Calculated properties

monoclinic LaO2 (010) [C2/m, #12] (d_slab = 6.1 Å) was studied in HSE06, where its ionisation energy equals 4.31 eV.